Simulation summary

| compound | symmetry | theory | magnetic moment per atom [Bohr magnetons per atom] |
|---|---|---|---|
| intermetallic VRhGa₂ | Pmmn | r2SCAN | 0.0 |